When CoPdPt<sub>2</sub>(10-14) surface in #166 is calculated with r2SCAN, the surface energy is 1.7 J m⁻². We ran r2SCAN on TiAuAl(0001) surface in #194 and found that its surface energy is 1.5 J m⁻². When CoMoN<sub>2</sub>(0001) surface in #194 is calculated with r2SCAN, the surface energy is 1.9 J m⁻². When ScInAl<sub>2</sub>O<sub>6</sub>(2-1-13) surface in #146 is calculated with r2SCAN, the surface energy is 1.8 J m⁻². When the (100) surface of SrAl4O7 in C2/c is calculated with r2SCAN, the surface energy is 1.2 J m⁻². When Na<sub>2</sub>HgSn<sub>2</sub>F<sub>12</sub>(01-12) surface in #148 is calculated with r²SCAN+rVV10, the surface energy is 0.4 J m⁻². We ran r2SCAN on ZnAl<sub>4</sub>(01-15) surface in #166 and found that its surface energy is 0.9 J m⁻². We ran r²SCAN+rVV10 on the (010) surface of Ga2Te3 in Cc and found that its surface energy is 0.4 J m⁻². We ran r²SCAN+rVV10 on the (40-1) surface of Sb3Te2S2 in C2/m and found that its surface energy is 0.2 J m⁻². When the (20-21) surface of TiWPd6 in P63/mmc is calculated with r2SCAN, the surface energy is 1.9 J m⁻². We ran PBEsol on the (10-13) surface of Th2PO2 in P-3m1 and found that its surface energy is 1.1 J m⁻². When Ru<sub>5</sub>ZnAl<sub>7</sub>(0 1 0) surface in #65 is calculated with r2SCAN, the surface energy is 1.4 J m⁻². We ran r²SCAN+U on Sr<sub>3</sub>Fe<sub>2</sub>TiO<sub>8</sub>(1 0 3) surface in #123 and found that its surface energy is 1.1 J m⁻². We ran r²SCAN+rVV10 on Cs<sub>2</sub>SrF<sub>4</sub>(1 0 1) surface in #55 and found that its surface energy is 0.4 J m⁻². We ran r2SCAN on ordered Ta<sub>0.5</sub>Nb<sub>0.5</sub>Re(3 3 1) surface in #225 and found that its surface energy is 3.5 J m⁻². When CuZnAl(1 1 1) surface in #216 is calculated with r2SCAN, the surface energy is 1.1 J m⁻². When Sb<sub>11</sub>S<sub>18</sub>(1 1 0) surface in #1 is calculated with r²SCAN+rVV10, the surface energy is 0.3 J m⁻². We ran PBEsol on Mg<sub>32</sub>TeSe<sub>25</sub>S<sub>6</sub>(11-20) surface in #187 and found that its surface energy is 0.8 J m⁻². We ran r2SCAN on the (211) surface of TaW2B2 in P4/mbm and found that its surface energy is 2.8 J m⁻². We ran r2SCAN on β′-YMg<sub>7</sub>(1 2 0) surface and found that its surface energy is 0.8 J m⁻². When Ni<sub>2</sub>In<sub>2</sub>Ga(01-11) surface in #164 (spin-unpolarized) is calculated with PBEsol, the surface energy is 1.3 J m⁻². When Sr<sub>3</sub>CuNb<sub>2</sub>O<sub>9</sub>(1 1 0) surface in #12 is calculated with r²SCAN+U+rVV10, the surface energy is 1.3 J m⁻². We ran r2SCAN on CoAl<sub>3</sub>O<sub>6</sub>(1 1 0) surface in #7 (spin-unpolarized) and found that its surface energy is 1.9 J m⁻². When AgAuAl<sub>2</sub>O<sub>4</sub>(1 0 0) surface in #10 is calculated with r2SCAN, the surface energy is 1.0 J m⁻². We ran PBEsol on the (100) surface of ScTa3C3 in Cmcm and found that its surface energy is 2.2 J m⁻². When Hf<sub>7</sub>B<sub>10</sub>N<sub>2</sub>(0001) surface in #166 is calculated with r2SCAN, the surface energy is 3.1 J m⁻². We ran r²SCAN+rVV10 on ordered InSb<sub>0.25</sub>As<sub>0.75</sub>(2 3 0) surface in #31 and found that its surface energy is 0.6 J m⁻². We ran r2SCAN on the (100) surface of Sc3WRu4 in P4/mmm and found that its surface energy is 2.4 J m⁻². When zincblende boron phosphide(3 1 1) surface in #216 is calculated with r2SCAN (remark: may be polar), the surface energy is 2.2 J m⁻². We ran r2SCAN on the (001) surface of ZrGe in Pnma and found that its surface energy is 1.4 J m⁻². We ran r2SCAN on the (101) surface of Ag2BeSiTe4 in I-4 and found that its surface energy is 0.3 J m⁻². We ran r2SCAN on BeSiB<sub>2</sub>(1 1 6) surface in #141 and found that its surface energy is 1.5 J m⁻².